Formula	Symmetry	Case	Theory	Remark	Result
the reaction NH* + O* → OH* + N* on Si-terminated Mo5Si3(110)	-	-	r2SCAN+rVV10//rev-vdW-DF2	not checked against measurements	energy of reaction with all species adsorbed separately 0.99 eV
SiHOCH(CH₂N(CH₃)₂)(CH₃)(a) fragmentation to SiOCH(CH₂N(CH₃)₂)(CH₃)(a) + H(a) on (111)-oriented NiSi₂ with a terminating layer of Si	-	-	rev-vdW-DF2	this method missed its lab check	E_a from the adsorbed reactant 0.28 eV
a-InZnO (In:Zn = 1:5)	-	Zn atom (bonded to 4 O; 2.64 Å from the defect) at interstitial H (charge -1; as H on metal; nearest metals Zn at 1.6 Å, In at 2.1 Å, Zn at 2.6 Å, Zn at 3.2 Å and Zn at 3.2 Å)	HSE06 on r2SCAN geometries	such values missed their lab check; a learned potential made the glass; usually not the lowest form at this charge	⁶⁷Zn quadrupolar coupling constant C_Q 18.8 MHz
single K atom on freestanding graphene containing a V6 pore (one missing hexagon)	-	-	HSE06+rVV10 on r2SCAN+rVV10 geometries	the same calculation in r2SCAN+rVV10 missed its lab check	binding energy at the most stable site, relative to the free atom (positive = bound) 3.10 eV; energy of the transition state for crossing the sheet, with the free atom as zero -3.03 eV; energy at the global minimum site vs. adatom on the pristine sheet -1.76 eV; transition-state energy of through-layer migration, adatom on the pristine layer as reference -1.69 eV
C + Ca system (two neutral atoms in free space)	-	head-on approach along the lowest potential curve found, at the stated c.m. energy	scalar-relativistic r2SCAN	not checked against measurements	distance of closest approach at 1000 eV 0.3209 Å; distance of closest approach at 3000 eV 0.1922 Å
polar orthorhombic (Pca21) HfO2 with Sn on 6.25% of the cation sites and uncompensated vacancies on 1.56% of the O sites	-	stress-free, one quasi-random Hf30Sn2O63 cell, uniform polarization reversal with the polar and spacer layers swapping roles	r2SCAN+rVV10	not checked against measurements	transition-state energy for polarization switching, relative to the initial polar state 78.9 meV per formula unit; energy of the switched state referenced to the as-built state, dopants staying on the same sites 19.4 meV per formula unit; spontaneous polarisation along c, taken as half the switched charge 50.7 μC/cm2
reaction MoO* → Mo* + O* on Mo/Si-terminated tetragonal MoSi2(110)	-	-	harmonic transition-state theory on rev-vdW-DF2	this method missed its lab check on barriers; only an estimate, as no saddle converged	200 °C forward rate constant, log10(k/s⁻¹) 4.9; 300 °C forward rate constant, log10(k/s⁻¹) 6.2; 400 °C forward rate constant, log10(k/s⁻¹) 7.2; 300 °C reverse rate constant per site at unit coverages, log10(k/s⁻¹) 7.9
tetragonal Ti₂N	No. 136	interstitial O diffusion, at the highest saddle for diffusion in three dimensions, O next to 6 Ti, host N displaced off the lattice sites	r2SCAN	-	lowest of the three local vibrational mode energies of O (host atoms fixed) 37 meV; energy quantum of the second-highest of the three localised oxygen vibrations with the host held fixed 41 meV; energy of the highest of the three local vibrational modes of O in a frozen host lattice 76 meV
monoclinic ZrO₂	No. 14	Zr interstitial, charge +3, spin 1/2, about C1 symmetry, nucleus: Zr with 7 O at 2.01 to 2.36 Å and 1 Zr at 2.57 Å, 2.57 Å from the atom with the most spin	HSE06	not checked against measurements	⁹¹Zr quadrupole coupling constant C_Q 37.0 MHz; quadrupole asymmetry parameter 0.15
amorphous oxide with a metal composition of In:Ga:Zn = 1:1:4	-	O atom (bonded to 1 In, 1 Ga and 1 Zn; 3.71 Å from the defect) at interstitial H (charge -1; as H on metal; nearest metals Zn at 1.6 Å, Zn at 1.9 Å, Zn at 2.6 Å, Zn at 2.8 Å and Zn at 2.9 Å)	HSE06 on r2SCAN geometries	such values missed their lab check; a learned potential made the glass; usually not the lowest form at this charge; includes a lasting rearrangement of the glass	C_Q(¹⁷O) 4.77 MHz
gas-phase reaction CH3CH2SH + cyclo[OSiH2OSiH2OSiH2] → CH3CH2SSiH2OSiH2OSiH2OH	-	second reactant: a molecular model of a siloxane ring of three Si; surface modeled: silica	PBE0-D3(BJ)//ωB97X-D3(BJ)	not checked against measurements	ΔH_r(T = 298 K) 8.9 kJ mol⁻¹
tetragonal Ag₂SrSi₂	No. 139	r2SCAN lattice parameters and atomic positions	PBEsol + Boltzmann transport with a constant mean free path	not checked against measurements	[ρ(B) − ρ(0)]/ρ(0) (orbital, B ⊥ J, mean of three axes, Bλ = 100 T nm) 0.47 %; [ρ(B) − ρ(0)]/ρ(0) (orbital, B ⊥ J, mean of three axes, Bλ = 1000 T nm) 19 %; orbital magnetoresistance with field parallel to current (average of three axes, B times mean free path = 100 T nm) 0.26 %; orbital magnetoresistance with field parallel to current (average of three axes, B times mean free path = 1000 T nm) 12 %
diamond cubic Si	No. 227	substitutional Mo impurity, charge -1, spin 1/2, about D2d symmetry, nucleus: Si with 3 Si at 2.35 to 2.36 Å and 1 Mo at 2.41 Å, 2.41 Å from the atom with the most spin, mean of 4 alike	DD-PBE0 on HSE06 geometries	-	spin density integrated over the atom's Voronoi cell 0.008 electrons
gas-phase reaction Sc(N(CH3)2)3 → ScH(N(CH3)2)2 + CH3NCH2	-	-	ωB97M-V//PBE0-D3(BJ)	this method missed its lab check on main-group barriers; the saddle lies below the separated products	activation enthalpy of an individual reaction step at 298 K 110.6 kJ mol⁻¹
single Cu adatom on Ta(110) with 0.25 ML Ru substituted into the top layer	-	-	r2SCAN+rVV10	this method missed its lab check on metal adatoms; the added element's arrangement is assumed	adatom adsorption energy E_ads (gas-phase atom as zero, negative if bound) -3.945 eV
gas-phase reaction MoOCl4 + B(OH)(OSiH3)2 → Mo(OB(OSiH3)2)(OH)Cl4	-	second reactant: a molecular model of boron's hydroxyl; surface modeled: silica	PW6B95-D3(BJ)//ωB97X-D3(BJ) (ωB97X-V for some structures)	not checked against measurements	activation enthalpy at 298 K relative to the separated reactants on the singlet surface 112.3 kJ mol⁻¹